First-principles data

Within r2SCAN+rVV10, cubic Gd4As3 in I-43d, #220 is found to have a shear modulus of 45 GPa and a Young's modulus of 113 GPa. Within an optimally tuned hybrid (PBE-based), monoclinic Pb4SCl6 in Cm, #8 is found to have a tuned share of exact exchange at short range of 23.1 % and a spread of the Wannier function that it's tuned on of 2.95 Å². Within r2SCAN+U, triclinic Mg9V10O24 in P-1, #2 is found to have a shear modulus of 75 GPa and a Young's modulus of 196 GPa. tetragonal In4AsP3 in I-42m, #121 was studied in hybrid DFT (HSE06), where its formation energy equals -0.34 eV/atom. A neutral Pd-site vacancy in orthorhombic CePd3In2 in Pnma, #62 (palladium chemical potential at its upper limit) was studied in DFT (r2SCAN), where its formation energy equals 1.20 eV. Within the study of adsorption in HSE06+D4 (starting from r2SCAN's structures), the (103) surface of CaPd5P2 in Immm is found to have an adsorption energy of H by HSE06+D4 of -0.83 eV, an adsorption energy of S by HSE06+D4 of -1.36 eV and an adsorption energy of H less that of S by HSE06+D4 of 0.53 eV. The (010) surface of Fe3Co7 in C2/m was studied in DFT (r2SCAN), where its adsorption energy of F by r2SCAN equals -1.157 eV. Within DFT (r2SCAN), a (10-11) slab of trigonal PdPtBi2 in P-3m1, #164 is found to have a surface energy of 0.64 J/m2.